Simulation summary

r²SCAN+rVV10 gives Tl2P2S6 in Immm a density of 4.54 g/cm³ and a cohesive energy of 3.44 eV/atom.

r²SCAN gives Cu2Sb in I4/mmm a density of 8.55 g/cm³, an energy above competing phases of 33 meV/atom, a cohesive energy of 3.41 eV/atom and a states at Fermi level of 0.34 per eV per atom. As measured, Cu2Sb (cuprostibite, P4/nmm) has a density of 8.42 g/cm³ (calculated from cell, natural mineral, X-ray).

r²SCAN predicts that cubic YH3 has a density of 4.45 g/cm³, an energy above competing phases of 85 meV/atom, a cohesive energy of 3.41 eV/atom and a states at Fermi level of 0.07 per eV per atom. When YH3 (hexagonal, P-3c1) is measured, the density is 3.946 g/cm³.

r²SCAN predicts that orthorhombic Fe3Mn2B4 in Immm has a density of 6.60 g/cm³, an energy above competing phases of 45 meV/atom, a cohesive energy of 5.34 eV/atom and a states at Fermi level of 0.33 per eV per atom.

r²SCAN predicts that cubic In6HgCa in Fm-3m has a density of 7.46 g/cm³, a cohesive energy of 2.30 eV/atom and a states at Fermi level of 0.42 per eV per atom.

r²SCAN gives orthorhombic Ni3La2 in Cmce a density of 7.95 g/cm³, an energy above competing phases of 3 meV/atom, a cohesive energy of 4.63 eV/atom and a states at Fermi level of 0.84 per eV per atom.

r²SCAN+rVV10 gives monoclinic Sb2O5C in Cc a density of 4.71 g/cm³ and a cohesive energy of 4.82 eV/atom.

r²SCAN gives rhombohedral MnGe3Te4 in R3m a density of 6.07 g/cm³, an energy above competing phases of 54 meV/atom and a cohesive energy of 3.14 eV/atom.

r²SCAN gives orthorhombic IrNbB in Pnma a density of 13.05 g/cm³, an energy above competing phases of 116 meV/atom, a cohesive energy of 7.23 eV/atom and a states at Fermi level of 0.52 per eV per atom.

r²SCAN predicts that lead-tin yellow type I (SnPb2O4) in P4_2/mbc has a density of 8.06 g/cm³, an energy above competing phases of -24 meV/atom and a cohesive energy of 4.43 eV/atom.

r²SCAN+rVV10 predicts that RaZrS3 in Pm-3m has a density of 5.36 g/cm³, an energy above competing phases of 6 meV/atom and a cohesive energy of 5.50 eV/atom.

r²SCAN gives rhombohedral AuSr2Ba in R-3m a density of 4.38 g/cm³ and a cohesive energy of 2.66 eV/atom.